Hf₂Pd₂GaBi (space group I4̄2d, #122) by r2SCAN shifted to the HSE06 gap -> ordinary-ray index of refraction at a wavelength of 589 nm 4.98, refractive index along the c axis at 589 nm 5.40
C₂₀H₂₂CuO₄ (space group P1̄, #2) by HSE06 hybrid DFT -> size of the largest magnetic moment inside any copper atomic sphere 0.75 Bohr magnetons
La₂MgSn (space group Fm3̄m, #225) by r2SCAN meta-GGA -> number of 5d electrons per lanthanum atom in filled states 2.5, occupied La 5d band center relative to the Fermi level -1.66 eV, number of 4f electrons per lanthanum atom in filled states 0.1, occupied La 4f band center relative to the Fermi level -1.15 eV, number of 5s electrons per tin atom in filled states 1.4, occupied Sn 5s band center relative to the Fermi level -7.37 eV
Y₄Ni₃MnO₁₂ (space group P1̄, #2) by r2SCAN+U -> magnetization 0.38 T
Ti₄Sb (space group Imma, #74) by r2SCAN meta-GGA -> magnetic moment per atom 0.21 μB per atom
BaPtAs₂ (space group P2/m, #10) by r2SCAN+rVV10 -> interband imaginary permittivity ε″ at 0.5 eV 2.1, interband imaginary permittivity ε″ at 0.75 eV 2.8, interband imaginary permittivity ε″ at 1 eV 3.9, interband imaginary permittivity ε″ at 1.25 eV 6.7, interband imaginary permittivity ε″ at 1.5 eV 12, interband imaginary permittivity ε″ at 2 eV 16
Ba₃AgAs₄ (space group Immm, #71) by r2SCAN+rVV10 -> σ_abs/V for a small spherical nanoparticle in water at λ = 400–700 nm 11 μm²/μm³, σ_abs/V for a small spherical nanoparticle in water at λ = 700–1350 nm 3.6 μm²/μm³
CaAuGa₄ (space group Cmcm, #63) by r2SCAN meta-GGA -> cell volume per atom 19.2 Å³/atom
Sr₂Ag₅Zn₂ (space group P4/mmm, #123) by r2SCAN meta-GGA -> visible transmittance T_vis at a film thickness of 10 nm 36 %, width of the hyperbolic frequency range 0.00 eV, average interband ε₂ between 800 and 2500 nm 41
Fr2Sn(NH2)6 (space group P-3) by r2SCAN meta-GGA -> electric field gradient V_zz at Fr 14.3 ×10²¹ V/m², asymmetry parameter of the electric field gradient at Fr 0.00, electric field gradient V_zz at Sn -1.55 ×10²¹ V/m², asymmetry parameter of the electric field gradient at Sn 0.00, electric field gradient V_zz at N -6.65 ×10²¹ V/m², asymmetry parameter of the electric field gradient at N 0.65
Y₄PtAg₃ (space group P4/mmm, #123) by r2SCAN meta-GGA -> cell volume per atom 23.1 Å³/atom
MgCd₃(SeO₃)₄ (space group P1̄, #2) by r2SCAN meta-GGA -> electron DOS mass m_de 3.0 m0, effective density of states in the conduction band at 300 K 1.3e+20 cm⁻³, splitting between the lowest and second-lowest conduction bands 0.20 eV, hole eff. mass 5.5 m0, effective hole mass for density of states calculations 5.9 m0, effective density of states at the valence band edge at 300 K 3.6e+20 cm⁻³
Tl(HF)₂(AsF₆)F₂ (space group P2₁/c, #14) by r2SCAN+rVV10 shifted to the HSE06 gap -> long-wavelength limit of the optical refractive index n_∞ 1.51, ε_inf 2.29, index of refraction at 589 nm 1.53, optical birefringence (λ → ∞) 0.028, optical birefringence at 589 nm 0.031, Abbe number V_d 42
Na₂PtH₂ (space group I4/mmm, #139) by r2SCAN meta-GGA -> density of states at the Fermi level with spin-orbit coupling 0.06 per eV per atom, cohesion energy calculated with SO coupling 2.75 eV/atom
LaY2In (space group Imm2) by r2SCAN meta-GGA -> number of 5s electrons per indium atom in filled states 1.2, occupied In 5s band center relative to the Fermi level -5.66 eV, number of 5p electrons per indium atom in filled states 2.3, occupied In 5p band center relative to the Fermi level -1.72 eV
YbMgNi₄ (space group F4̄3m, #216) by r2SCAN meta-GGA -> ⟨q_Bader⟩(Yb) 1.27 e, ⟨q_Bader⟩(Mg) 1.55 e, ⟨q_Bader⟩(Ni) -0.70 e
BaCeTcN4 (space group P21/m) by r2SCAN meta-GGA -> number of 5p electrons per barium atom in filled states 5.9, occupied Ba 5p band center relative to the valence band maximum -13.64 eV, number of 5d electrons per cerium atom in filled states 1.4, occupied Ce 5d band center relative to the valence band maximum -4.11 eV, number of 4f electrons per cerium atom in filled states 1.2, occupied Ce 4f band center relative to the valence band maximum -0.56 eV
Ti₂WGe₆ (space group C222, #21) by r2SCAN meta-GGA -> Fermi-level density of states 0.26 per eV per atom
Rb₃Hg₂ZnF₉ (space group P3̄m1, #164) by r2SCAN shifted to the HSE06 gap -> long-wavelength limit of the optical refractive index n_∞ 1.59, ε_inf 2.53, index of refraction at 589 nm 1.61, optical birefringence (λ → ∞) 0.001, optical birefringence at 589 nm 0.001, Abbe number V_d 39
AuInO₂ (space group R3̄m, #166) by r2SCAN meta-GGA -> VB1–VB2 splitting 0.88 eV
HfZrSi₂ (space group Pmc2₁, #26) by r2SCAN meta-GGA -> number of 5d electrons per hafnium atom in filled states 3.3, occupied Hf 5d band center relative to the Fermi level -2.62 eV, number of 4d electrons per zirconium atom in filled states 3.3, occupied Zr 4d band center relative to the Fermi level -2.50 eV, number of 3p electrons per silicon atom in filled states 2.9, occupied Si 3p band center relative to the Fermi level -3.95 eV
La₂Pd₆Au (space group P3̄m1, #164) by r2SCAN meta-GGA -> number of 5d electrons per lanthanum atom in filled states 1.9, occupied La 5d band center relative to the Fermi level -2.68 eV, number of 4f electrons per lanthanum atom in filled states 0.2, occupied La 4f band center relative to the Fermi level -2.13 eV, number of 4d electrons per palladium atom in filled states 9.3, occupied Pd 4d band center relative to the Fermi level -2.53 eV
LiGaUCl₆ (space group P3̄1c, #163) by r2SCAN+U -> magnetization 0.091 T
NbIr₄Zn₃ (space group P4/mmm, #123) by r2SCAN meta-GGA -> E_form -0.43 eV/atom